Simulation summary

At the r2SCAN+rVV10 level, t-phase Hf0.5Zr0.5O2 (P42/nmc) with 3.12% Sr (cation-site basis) and 1.56% compensating O vacancies (O-site basis) (in-plane lattice fixed to the polar phase's (111) plane at +1% biaxial strain, most stable orientation of this phase, one Zr16Hf15SrO63 special quasirandom structure) (remark: the tetragonal cell is distorted, and is tetragonal only on average) shows a mean Born dynamical charge of Sr of 2.59 e, a mean Born dynamical charge of Hf of 5.26 e, a mean Born dynamical charge of Zr of 5.38 e and a mean Born dynamical charge of O of -2.66 e.